First-principles data

Formula; Symmetry; System; Theory; Result
RaPo; Fm-3m; temperature: 600, carriers: electrons, doping: 19; r²SCAN; "AMSET electron mobility along the second-best axis at 600 K 15 cm² V⁻¹ s⁻¹; relative contribution of polar optical phonons to electron scattering in the pure crystal at 600 K 97 %; Fröhlich scattering rate for electrons in the pristine material at 600 K 305.9 per ps; μe (n = 10¹⁹ cm⁻³, 600 K, AMSET) 14 cm² V⁻¹ s⁻¹; n-type electrical conductivity from AMSET at a carrier density of 10¹⁹ cm⁻³ and T = 600 K 22 S/cm; AMSET-calculated best-axis power factor (PF) at 600 K, maximized over electron concentration 10.8 μW/(cm K²)"
orthorhombic Ca₂Pb; Pnma, #62; temperature: 600, carriers: electrons, doping: 19; r²SCAN; "AMSET electron mobility along the second-best axis at 600 K 36 cm² V⁻¹ s⁻¹; relative contribution of polar optical phonons to electron scattering in the pure crystal at 600 K 92 %; Fröhlich scattering rate for electrons in the pristine material at 600 K 81.4 per ps; μe (n = 10¹⁹ cm⁻³, 600 K, AMSET) 41 cm² V⁻¹ s⁻¹; n-type electrical conductivity from AMSET at a carrier density of 10¹⁹ cm⁻³ and T = 600 K 88 S/cm; deformation potential Ξ of the conduction band 1.8 eV"